Simulation summary

## Nd<sub>2</sub>O<sub>2</sub>(O<sub>2</sub>) [C2/m, No. 12]
HSE06 hybrid DFT results
lattice thermal conductivity along a at 300 K by the Boltzmann equation in HSE06: 10.77 W/(m K)
lattice thermal conductivity along b at 300 K by the Boltzmann equation in HSE06: 11.06 W/(m K)
lattice thermal conductivity along c at 300 K by the Boltzmann equation in HSE06: 8.01 W/(m K)
free path beyond which half of the heat is carried at 300 K by the Boltzmann equation in HSE06: 34.3 nm
mean lattice thermal conductivity with one isotope of each element at 300 K by the Boltzmann equation in HSE06: 10.16 W/(m K)
share of the heat-carrying phonons' scattering that is by four-phonon collisions at 300 K by the Boltzmann equation in HSE06: 5.1 %

## GaZr<sub>4</sub>N<sub>3</sub> [P6<sub>3</sub>/mmc, No. 194]
r2SCAN meta-GGA results
shear modulus: 120 GPa
Young's modulus: 298 GPa

## AgZn<sub>2</sub>InSe<sub>4</sub> [I-42m, No. 121]
r2SCAN meta-GGA results
lattice thermal conductivity in its best direction at 300 K by the Boltzmann equation in r2SCAN: 2.68 W/(m K)

## Zr3Si [P42/n]
r2SCAN meta-GGA results
density: 6.06 g/cm³
energy above competing phases: 24 meV/atom
cohesive energy: 6.03 eV/atom
states at Fermi level: 1.02 per eV per atom

## Nb2CoGa3 [P63/mmc]
r2SCAN meta-GGA results
shear modulus: 105 GPa
Young's modulus: 262 GPa

## Co<sub>3</sub>Pt<sub>5</sub> [Cmmm, No. 65]
r²SCAN+DMFT at 600 K with a fixed double counting results
resistivity's change with a tenth of the assumed scattering rate: 26 %
paramagnet's electronic thermal conductivity at 600 K by DMFT: 40.1 W/(m K)

## Tc<sub>4</sub>FeAl<sub>5</sub> [Pmmm, No. 47]
r²SCAN+DMFT at 600 K with a fixed double counting results
remark: with mostly assumed scattering
paramagnet's electronic thermal conductivity at 600 K by DMFT: 67.2 W/(m K)

## Hf<sub>3</sub>BN<sub>2</sub> [Cmcm, No. 63]
DFT (PBEsol) results
volume: 11.8 Å³/atom